Task: estimate the PBE+D2 result for Sc2SeTe2 (R-3m).
Answer: D(E) averaged from about 0.2 eV below to about 0.2 eV above EF 0.114 states/eV per atom